Simulation summary

* amorphous InGaZnO4, 16 O atoms (those within 4 Å of the defect) at an O vacancy holding one H (charge +1; as H on metal; the missing O was bonded to 1 In, 1 Ga and 2 Zn; nearest metals Ga at 2.0 Å, Zn at 2.2 Å, Zn at 2.4 Å, In at 3.0 Å and Ga at 3.1 Å): r²SCAN (remark: not checked against measurements; a learned potential made the glass; without the cell's charged background, about 0.2 eV higher per unit of positive charge) mean initial-state O 1s binding-energy shift (relative to the same atoms without the defect) 0.12 eV